DFT results

DFT-PBEsol gives NaLiScSbS4 (space group P2/m) a hole mass (harmonic mean over directions) of 0.297 m_e.
PET-OMat-S (machine-learned potential) predicts that GaZnLa (space group Ima2, #46) has an elastic Debye temperature of 266.9 K.